First-principles data

Cl1 H1 Li2 in R$\bar{3}$m, no. 166 / r2SCAN / computed minimum direct band gap: 4.689 eV
titanium aluminum carbide Ti$_{6}$Al$_{2}$C in Fm$\bar{3}$m, no. 225, (1 1 1) slab, 18.9 Å thick / LDA (remark: doubtful) / WF: 4.45 eV